First-principles data

otherwise hydrogen-saturated 2×1 silicon (001) surface, band of the Si-Si stretch of SiH3 bonded to Si (mixed with the motion of the slab's own bonds; one mode per cell) at the reacting site after the step Si2H6(g) → SiH3* + SiH3* (at neighbouring atoms of two dimers in one row (bare Si and bare Ge)), slab model with a cell area of 2.4 nm² / DFT (PBEsol) (remark: not checked against measurements; the product may have lower forms; less sure, as it couples to atoms that were held; rough, from few k-points) / infrared intensity (per cell, summed over both in-plane directions) 3.2 km/mol
hydroxylated (0001) surface of α-Al2O3 at a bridging OH coverage of 15.3 nm⁻², band of the bend of OH bonded to two Al and Hf (the 3rd highest in wavenumber of 3 such; 2 modes per cell) at the reacting site after the step O-H* + Hf(OMe)4 → O-Hf(OMe)3* + MeOH, slab model with a cell area of 1.4 nm² / DFT (PBEsol) (remark: not checked against measurements; the product may have lower forms; less sure, as it couples to atoms that were held) / infrared intensity (per cell, field normal to the surface) 8.4 km/mol
a-SiO2 surface at a coverage of 4.1 OH/nm², band of the C-H stretch of CH3 bonded to N (the higher in wavenumber of 2 such; 3 modes per cell) at the reacting site after the step O-H* + SiMe2(NMe2)2 → O-SiMe(NMe2)2* + CH4, slab model with a cell area of 1.5 nm² / r2SCAN+rVV10 (remark: not checked against measurements; one small patch, and a learned potential made the glass; the product may have lower forms) / infrared intensity (per cell, field normal to the surface) 24 km/mol
hydroxylated bixbyite In2O3(111), with 3.4 bridging OH per nm², band of the antisymmetric C-H stretch of CH3 bonded to Si (6 modes per cell) at the reacting site after the step O-H* + SiMe3(NMe2) → O-SiMe3* + HNMe2, 1.8 nm² cell / r2SCAN+rVV10 (remark: not checked against measurements; noisy force constants; the product may have lower forms) / infrared intensity (per cell, field normal to the surface) 32 km/mol
H-covered Ge(001)-2×1, with its top layer of Si, band of the bend of H bonded to two Si (mixed with the bend of SiH bonded to two Ge; the higher in wavenumber of 2 such; one mode per cell) at the reacting site after the step H* + H* → H2(g) (with both atoms from the first of two neighbouring top atoms that aren't dimerised (SiH-H and SiH-H); each site atom also has an outer H), slab model with a cell area of 2.6 nm² / r2SCAN+rVV10 (remark: not checked against measurements; this method's intensities are noisy on Si and Ge, and weak ones by twofold or more; the product may have lower forms) / infrared intensity (per cell, field normal to the surface) 1.6 km/mol
OH-terminated 4H-SiC(0001) (one OH per surface Si atom), band of the bend of OH bonded to Si (2 modes per cell) at the reacting site after the step O-H* + SiMe3(NMe2) → O-SiMe3* + HNMe2, slab model with a cell area of 1.0 nm² / DFT (PBEsol) (remark: not checked against measurements; an idealized termination; the product may have lower forms) / infrared intensity (per cell, field normal to the surface) 49 km/mol
β-Si3N4(0001) with NH2 and NH coverages of 6.0 and 6.0 nm⁻², band of the rock of CH3 bonded to N (the 3rd highest in wavenumber of 3 such; 4 modes per cell) at the reacting site after the step N-H* + SiMe2(NMe2)2 → N-SiMe(NMe2)2* + CH4, slab model with a cell area of 1.5 nm² / rev-vdW-DF2 (remark: not checked against measurements; the product may have lower forms) / infrared intensity (per cell, field normal to the surface) 5.9 km/mol
saturated AlN(10-10) with one Al–NH2 bond per topmost Al and one N–H bond per topmost N, band of the bend of NH bonded to three Al (the lower in wavenumber of 2 such; one mode per cell) at the reacting site before the step N-H* + Hf(NEtMe)4 → N-Hf(NEtMe)3* + HNEtMe, slab model with a cell area of 0.9 nm² / rev-vdW-DF2 (remark: not checked against measurements) / infrared intensity (per cell, field normal to the surface) 0.3 km/mol